Formula & Space group & Theory & Remark & Formation energy [eV atom⁻¹] \\
\hline
HfSi5C6 & P3m1 & PBE & doubtful: it includes the strain energy of another functional's geometry & -0.18 \\
RuTl3 & P42/mnm & r2SCAN & - & 0.16 \\